First-principles data

Task: estimate the r2SCAN meta-GGA result for Mo_Zn-doped MgZnO2 (Pmc21) at 6.25% site fraction, 1.3×10²¹ Mo/cm³ (ordered alloy, periodic array of neutral dopants, at the undoped r2SCAN lattice, site symmetry 1, no spin-orbit coupling) (remark: not checked against measurements; another form is close in energy, and other methods may prefer it; dopant states pin the Fermi level, so the carrier count is an estimate).
Answer: ε̄_d(min) − E_V of the Mo d level in the conduction band, minority spin 5.17 eV, onset of the minority-spin Mo d-derived conduction-band states above the VBM 4.73 eV, maximum energy of the minority-spin Mo d level within the conduction band above the VBM 5.91 eV, fractional occupation of the conduction-band Mo d level in the minority spin channel 0.0 % and percentage of the minority-spin Mo d level in the conduction band residing on the Mo atom 65 %